DFT results

macedonite (PTO), Pd on the Ti site (Pd_Ti) / DD-RSH-CAM / dNN(Pd–O) at q = 0: 1.90 angstrom / displacement of Pd from the lattice site in charge state 0: 0.34 angstrom / dNN(Pd–O) at q = -1: 2.01 angstrom / displacement of Pd from the lattice site in charge state -1: 0.18 angstrom / dNN(Pd–O) at q = -2: 2.02 angstrom / displacement of Pd from the lattice site in charge state -2: 0.25 angstrom
CoTi (space group Pm-3m), C migration by the interstitial mechanism / RPBE + harmonic transition-state theory on rescaled r2SCAN geometries and vibrations (remark: not checked against measurements; run without spin, though r2SCAN and PBEsol would make the crystal ferromagnetic; the whole cell distorts at a saddle, so it may depend much on the cell's size; reaching this path from the most stable site may cost more) / log₁₀[D(100 °C)/(m² s⁻¹)]: -29.6 / log₁₀[D(400 °C)/(m² s⁻¹)]: -18.8 / log₁₀[D(800 °C)/(m² s⁻¹)]: -13.7 / diffusion activation energy Q (from the slope of the Arrhenius plot at 400 °C): 1.80 eV / log10 D0 (D0 in m²/s, T = 400 °C): -5.3
bare (110) surface of RuAl, ordered monolayer of the thiol C6HF5S (R-SH → RS* + ½ H2, R = pentafluorophenyl), 3.19 molecules per nm², 2 per cell / optB88-vdW on rev-vdW-DF2 geometries (remark: not checked against measurements; r2SCAN+rVV10's magnetism here may be an artefact; noisy by about 0.05 eV) / φ (uncoated substrate): 4.92 eV
the gas-phase oxidative addition RuH2(PF3)3 + Si2H6 → RuH2(SiH3)2(PF3)3 / r2SCAN-D4//ωB97X-D3(BJ) (remark: the same calculation in ωB97M-V missed its lab check on transition metals' reaction enthalpies; an atom bridges the metal and another atom in the product; the path may end in a higher isomer of the product) / enthalpy change of the reaction at 298 K: -147.3 kJ/mol
heavily sulfur-doped GaP (F-43m, 1.5×10²¹ dopant atoms/cm³ on 6.25% of the phosphorus sites), periodic array of neutral dopants, at the undoped r2SCAN lattice, no spin-orbit coupling / LAK on r2SCAN geometries (remark: not checked against measurements; the sampled k-points may miss some valleys) / height of the Fermi level above the conduction band bottom: 0.285 eV
Ga₂O₃ with an amorphous structure, reaction Ga-O + NH3 → Ga-NH2 + H-O of one molecule with one Ga-O bond, at one 2.01 Å bond picked as typical, with the attacked Ga bonded to 6 O, and the leaving O to 3 Ga at angles of 112° and 136° to the bond, at the transition state / r2SCAN+rVV10 (remark: a learned potential made the glass; other bonds change too; a higher saddle may lie on the way) / Bader charge on the attacked Ga atom: 1.93 e / Bader charge q(O) of the leaving atom: -1.28 e / Bader charge on the N atom of the molecule: -1.45 e / Bader charge on the transferred H atom: 0.57 e
single Pt adatom atop a coherently strained Ru monolayer on Pt(111) / DFT (PBEsol) (remark: not checked against measurements; the added element's arrangement is assumed) / lowest hopping diffusion barrier: 0.520 eV
surface decomposition of CHNH* to HCN* + H* on the Al termination of NiAl(100) / RPBE//rev-vdW-DF2 / reaction barrier measured from the adsorbed reactant: 2.05 eV
amorphous SnO2, one N2 molecule, at one cell's lowest site, centred 2.63 Å from the nearest atom of the undisturbed glass, closest contact N to O 2.61 Å, at rest / r2SCAN+rVV10 (remark: a learned potential made the glass; for the intact gas, which may also react with the glass) / highest harmonic frequency from the guest-only partial Hessian: 2480 cm⁻¹ / 2nd highest harmonic eigenfrequency of the guest with the glass immobilised: 210 cm⁻¹ / 3rd largest harmonic wavenumber of the guest species with the host immobilized: 210 cm⁻¹ / 4th highest harmonic normal-mode frequency of the gas species with the glass network fixed: 130 cm⁻¹ / 5th highest harmonic normal-mode frequency of the gas species with the glass network fixed: 130 cm⁻¹ / 6th highest harmonic normal-mode frequency of the gas species with the glass network fixed: 70 cm⁻¹
α-aluminum oxide (space group R3̄c, no. 167), Hf on the Al site paired with N on the O site (Hf_Al–N_O), charge 0, atom: N with 3 Al at 1.84 to 1.94 Å and 1 Hf at 2.01 Å, part of the defect / PBEsol ΔSCF on r2SCAN geometries (remark: such values missed their lab check) / N 1s binding energy minus that of nitrogen substituting for oxygen in charge state -1: 0.91 eV
isolated Ti(ads) at step B (triangular microfacet) of Al(111) / transition-state theory on RPBE with r2SCAN+rVV10's prefactor (remark: the same calculation in r2SCAN+rVV10 missed its lab check on barriers; the adatom is metastable, as it's lower once it enters or rearranges the surface; functionals disagree on its spin; the prefactor is assumed, and may be tenfold off; only a scale, as the barrier is under 3 kT) / Γex per path for step descent at 25 °C: 2.3e+11 s⁻¹ / Γex per path for step descent at 100 °C: 3.8e+11 s⁻¹ / Γex per path for step descent at 250 °C: 6.7e+11 s⁻¹ / Γex per path for step descent at 400 °C: 9.3e+11 s⁻¹
GaF3(01-12) at its fivefold site, reaction Ga(NH2)3* → Ga vacancy + Ga(NH2)3(g) at a top Ga atom (originally bonded to 5 F), 2.01 nm² cell / HSE06-D3(BJ)//r2SCAN+rVV10 (remark: not checked against measurements) / etch product desorption energy: 5.71 eV